oxidation of the Si-H bond of Si(SiH3)2F-H by H2O2 in HCl-containing aqueous solution, Si(SiH3)2F-H modelling Si, extra explicit H2O: 3, etchant: 1 M and preassociated, oxidation: multistep by r2SCAN-D4/SMD//B3LYP-D4 (remark: this method missed its lab check) => Gibbs energy barrier at 25 °C (largest rise from the reactants or any minimum reached first) 75.6 kJ/mol, log10 of the Eyring rate per bond in s⁻¹ (25 °C, 1 mol/L of preassociated etchant) -0.5
HF-facilitated hydrolytic rupture of the germanium–fluorine bond of [GeF4-F]⁻ under aqueous conditions, with 3 extra explicit water molecules and 1 M etchant, via an associative route by PBE0-D3(BJ)/SMD//B3LYP-D4 (remark: this method missed its lab check) => Gibbs energy barrier at 25 °C (largest rise from the reactants or any minimum reached first, even off the path) 67.0 kJ/mol, log10 of the Eyring rate per bond in s⁻¹ (25 °C, 1 mol/L of etchant) 1.1
aqueous cleavage of the Si-H bond in SiH2(NH2)-H (cluster model of H-rich nitride or polysilazane) by HF2⁻, 1 M etchant, 3 more waters treated explicitly, associative channel, distinct from the lowest-lying path found by r2SCAN-D4/SMD//B3LYP-D4 (remark: this method missed its lab check) => Gibbs energy barrier at 25 °C (largest rise from the reactants or any minimum reached first) 56.3 kJ/mol
breaking of the Mo-O bond in a cluster model of MoO3, MoO2(OH)-OMoO2OH, on reaction with HF in the aqueous phase, pathway with the entering group first bound to the metal, at 1 M etchant with 3 more explicit waters by DLPNO-CCSD(T)/CBS//B3LYP-D4 plus ωB97M-V/SMD solvation (remark: this method missed its lab check; the metal has fewer neighbors than in many solids, so may react far more easily than its film; the metal may hold too few waters; ωB97M-V's barriers on metals are below measured ones; forms with a further bridge, which can be much lower, were left out) => Gibbs energy barrier at 25 °C (largest rise from the reactants or any minimum reached first) 46.1 kJ/mol, log10 of the Eyring rate per bond in s⁻¹ (25 °C, 1 mol/L of etchant) 4.7
cleavage of the Si–O bond in the Hf silicate model cluster SiF3-OHf(OH)3 by aqueous HF, with 3 extra explicit water molecules and 1 M etchant, via an associative route by PBE0-D3(BJ)/SMD//B3LYP-D4 (remark: this method missed its lab check; the metal has fewer neighbors than in many solids, so may react far more easily than its film; the metal may hold too few waters; forms with a further bridge, which can be much lower, were left out) => Gibbs energy barrier at 25 °C (largest rise from the reactants or any minimum reached first) 39.0 kJ/mol, log10 of the Eyring rate per bond in s⁻¹ (25 °C, 1 mol/L of etchant) 6.0
oxidation in aqueous solution of the Si-Si bond in Si(OH)2-Si on an edge of a ten-silicon-atom cage capped with H, mimicking a (100) face, by H2O2 together with F⁻ ions, extra explicit H2O: 3, etchant: 1 M and preassociated, oxidation: multistep by LC-ωPBE-D3(BJ)/SMD//B3LYP-D4 (remark: this method missed its lab check) => Gibbs energy barrier at 25 °C (largest rise from the reactants or any minimum reached first) 108.5 kJ/mol, log10 of the Eyring rate per bond in s⁻¹ (25 °C, 1 mol/L of preassociated etchant) -6.2
aqueous cleavage of the Si-C bond of Si(OH)F2-CH2SiH3 (a cluster model of SiC or SiCO) by water (helped by NH3), with 3 extra explicit water molecules and 1 M etchant, via an associative route by PBE0-D3(BJ)/SMD//B3LYP-D4 (remark: this method missed its lab check) => Gibbs energy barrier at 25 °C (largest rise from the reactants or any minimum reached first) 132.3 kJ/mol, log10 of the Eyring rate per bond in s⁻¹ (25 °C, 1 mol/L of etchant) -10.4
aqueous silicon–hydrogen bond oxidation in the Si(SiH3)F2–H cluster model of Si with ClO⁻ as the oxidant, stepwise oxidation mechanism, 3 additional explicit waters, etchant concentration 1 mol/L by ωB97M-V/SMD//B3LYP-D4 (remark: this method missed its lab check; only the oxidant's O transfer was searched, and its Cl transfer may be much faster) => Gibbs energy barrier at 25 °C (largest rise from the reactants or any minimum reached first) 56.8 kJ/mol, log10 of the Eyring rate per bond in s⁻¹ (25 °C, 1 mol/L of etchant) 2.8, log10 of the second-order Eyring rate constant per bond in L mol⁻¹ s⁻¹ (25 °C, dilute limit) 5.7
aqueous wet-etch step in which water, with help from H3PO4, breaks the Si-O bond of the low-k OSG model Si(CH3)2(OH)-OH, 1 M etchant, 3 more waters treated explicitly, associative channel, distinct from the lowest-lying path found by ωB97M-V/C-PCM//B3LYP-D4 (remark: this method missed its lab check) => Gibbs energy barrier at 25 °C (largest rise from the reactants or any minimum reached first) 97.6 kJ/mol
H3O⁺-assisted hydrolysis of In(NH2)2(NH3)–NHIn(NH2)2(NH3) (a cluster mimicking InN) at the In–N bond in water, 3 extra explicit H2O, [etchant] = 1 M, hydrolysis pathway by ωB97M-V/SMD//B3LYP-D4 (remark: this method missed its lab check; the metal has fewer neighbors than in many solids, so may react far more easily than its film; the metal may hold too few waters; ωB97M-V's barriers on metals are below measured ones; forms with a further bridge, which can be much lower, were left out) => Gibbs energy barrier at 25 °C (largest rise from the reactants or any minimum reached first) 77.9 kJ/mol, log10 of the Eyring rate per bond in s⁻¹ (25 °C, 1 mol/L of etchant) -0.9
aqueous-phase peracetic acid oxidation of the Ge-Si bond in a Ge(OH)3-SiH3 cluster representing SiGe, stepwise oxidation mechanism, 3 additional explicit waters, etchant concentration 1 mol/L by PBE0-D3(BJ)/SMD//B3LYP-D4 (remark: this method missed its lab check; ωB97M-V's barriers for Ge and SiGe are far above those from measured etch rates) => Gibbs energy barrier at 25 °C (largest rise from the reactants or any minimum reached first) 60.5 kJ/mol, log10 of the Eyring rate per bond in s⁻¹ (25 °C, 1 mol/L of etchant) 2.2
aqueous H2O2–NH3 oxidation of the Si–H bond of SiH2(GeH3)–H as a molecular model of SiGe, extra explicit H2O: 3, etchant: 1 M and preassociated, oxidation: multistep by LC-ωPBE-D3(BJ)/SMD//B3LYP-D4 (remark: this method missed its lab check) => Gibbs energy barrier at 25 °C (largest rise from the reactants or any minimum reached first) 133.2 kJ/mol, log10 of the Eyring rate per bond in s⁻¹ (25 °C, 1 mol/L of preassociated etchant) -10.5
aqueous cleavage of the Ge-Ge bond of GeH3-GeH3 (a cluster model of germanium) by OH⁻ with N(CH3)4⁺, 1 M pre-complexed etchant, +3 explicit H2O, direct reaction, no adduct formed by ωB97M-V/SMD//B3LYP-D4 (remark: this method missed its lab check; a structure keeps a stray imaginary mode; ωB97M-V's barriers for Ge and SiGe are far above those from measured etch rates) => Gibbs energy barrier at 25 °C (largest rise from the reactants or any minimum reached first) 99.8 kJ/mol, log10 of the Eyring rate per bond in s⁻¹ (25 °C, 1 mol/L of preassociated etchant) -4.7
Si–Ge bond oxidation reaction between SiH(GeH3)(OH)-GeH3 (cluster representation of SiGe) and the aqueous H2O2/HCl system, extra explicit H2O: 3, etchant: 1 M and preassociated, oxidation: multistep by LC-ωPBE-D3(BJ)/SMD//B3LYP-D4 (remark: this method missed its lab check; ωB97M-V's barriers for Ge and SiGe are far above those from measured etch rates) => Gibbs energy barrier at 25 °C (largest rise from the reactants or any minimum reached first) 111.6 kJ/mol, log10 of the Eyring rate per bond in s⁻¹ (25 °C, 1 mol/L of preassociated etchant) -6.8
Si–N bond cleavage by aqueous NH2O⁻ in the silicon nitride cluster model SiF3-N(SiH3)2, with 3 extra explicit water molecules and 1 M etchant, via an associative route by ωB97M-V/SMD//B3LYP-D4 (remark: this method missed its lab check; ωB97M-V's Si-N barriers are far below those from measured etch rates) => Gibbs energy barrier at 25 °C (largest rise from the reactants or any minimum reached first) 42.8 kJ/mol, log10 of the Eyring rate per bond in s⁻¹ (25 °C, 1 mol/L of etchant) 5.3
the aqueous cleavage of the Si-O bond of Si(OH)F2-OSi(OH)3 (a cluster model of SiO2) by two HF, 3 further explicit waters, etchant at 1 mol/L, its parts already together, associative path by ωB97M-V/C-PCM//B3LYP-D4 (remark: this method missed its lab check) => Gibbs energy barrier at 25 °C (largest rise from the reactants or any minimum reached first) 41.4 kJ/mol, log10 of the Eyring rate per bond in s⁻¹ (25 °C, 1 mol/L of preassociated etchant) 5.5
Hf–O bond rupture upon HF2⁻ attack on the Hf-silicate model compound HfF3-OSi(OH)3 in aqueous media, 3 additional explicit water molecules, 1 M etchant, alternative to the lowest pathway found, incoming group binds to the metal first by ωB97M-V/SMD//B3LYP-D4 (remark: this method missed its lab check; the metal has fewer neighbors than in many solids, so may react far more easily than its film; the metal may hold too few waters; ωB97M-V's barriers on metals are below measured ones; forms with a further bridge, which can be much lower, were left out) => Gibbs energy barrier at 25 °C (largest rise from the reactants or any minimum reached first) 38.1 kJ/mol
aqueous Ti(OH)3-OTi(OH)3 + F⁻ reaction (Ti–O cleavage, TiO2 cluster model), no additional explicit H2O molecules, 1 mol/L etchant, path in which the incoming group first binds to the metal by ωB97M-V/C-PCM//B3LYP-D4 (remark: this method missed its lab check; the metal has fewer neighbors than in many solids, so may react far more easily than its film; the metal may hold too few waters; with so few waters the barrier may be far off; ωB97M-V's barriers on metals are below measured ones; forms with a further bridge, which can be much lower, were left out) => Gibbs energy barrier at 25 °C (largest rise from the reactants or any minimum reached first) 47.7 kJ/mol, log10 of the Eyring rate per bond in s⁻¹ (25 °C, 1 mol/L of etchant) 4.4
Si-C bond oxidation of Si(OH)F2-CH2SiH3 (cluster model for SiC or SiCO) by aqueous HO2⁻, stepwise oxidation mechanism, 3 additional explicit waters, etchant concentration 1 mol/L by r2SCAN-D4/SMD//B3LYP-D4 (remark: this method missed its lab check; B3LYP-D4 and ωB97M-V disagree, so the saddle may be misplaced) => Gibbs energy barrier at 25 °C (largest rise from the reactants or any minimum reached first, even off the path) 57.0 kJ/mol, log10 of the Eyring rate per bond in s⁻¹ (25 °C, 1 mol/L of etchant) 2.8
breaking of the Ti-O bond in a cluster model of TiO2, Ti(OH)3-OTi(OH)3, on reaction with H3PO4 in the aqueous phase, 1 further explicit water, etchant at 1 mol/L, an alternative to the lowest path found, a path on which the metal first binds the new group by LC-ωPBE-D3(BJ)/SMD//B3LYP-D4 (remark: this method missed its lab check; the metal has fewer neighbors than in many solids, so may react far more easily than its film; the metal may hold too few waters; ωB97M-V's barriers on metals are below measured ones; forms with a further bridge, which can be much lower, were left out) => Gibbs energy barrier at 25 °C (largest rise from the reactants or any minimum reached first) 47.8 kJ/mol
F⁻-assisted hydrolysis of the Si–N bond in the silicon nitride cluster model SiF3-N(SiH3)2 in aqueous solution, associative pathway, second alternative to the lowest one located, 3 additional explicit waters, etchant concentration 1 mol/L by LC-ωPBE-D3(BJ)/SMD//B3LYP-D4 (remark: this method missed its lab check; rough, as a constrained structure stands in for a saddle; ωB97M-V's Si-N barriers are far below those from measured etch rates) => Gibbs energy barrier at 25 °C (largest rise from the reactants or any minimum reached first) 41.9 kJ/mol
the aqueous cleavage of the Ge-Ge bond of GeH(GeH3)(OH)-GeH3 (a cluster model of germanium) by OH⁻ with N(CH3)4⁺, 3 further explicit waters, etchant at 1 mol/L, its parts already together, associative path by LC-ωPBE-D3(BJ)/SMD//B3LYP-D4 (remark: this method missed its lab check; ωB97M-V's barriers for Ge and SiGe are far above those from measured etch rates) => Gibbs energy barrier at 25 °C (largest rise from the reactants or any minimum reached first) 74.7 kJ/mol, log10 of the Eyring rate per bond in s⁻¹ (25 °C, 1 mol/L of preassociated etchant) -0.3
aqueous-phase hydrolysis of the In-P linkage by water in the In(OH)2(H2O)-PH2 cluster representing InP, +6 explicit H2O, pure H2O, hydrolysis by ωB97M-V/SMD//B3LYP-D4 (remark: this method missed its lab check; the metal has fewer neighbors than in many solids, so may react far more easily than its film; the metal may hold too few waters; ωB97M-V's barriers on metals are below measured ones) => Gibbs energy barrier at 25 °C (largest rise from the reactants or any minimum reached first) 96.3 kJ/mol, log10 of the Eyring rate per bond in s⁻¹ (25 °C, in pure water) -4.1
splitting of the Si–Si bond of the Si model cluster SiH3-SiH3 on reaction with the OH⁻ anion under aqueous conditions, with 2 extra explicit water molecules and 1 M etchant, via an associative route by PBE0-D3(BJ)/SMD//B3LYP-D4 (remark: this method missed its lab check) => Gibbs energy barrier at 25 °C (largest rise from the reactants or any minimum reached first) 40.5 kJ/mol, log10 of the Eyring rate per bond in s⁻¹ (25 °C, 1 mol/L of etchant) 5.7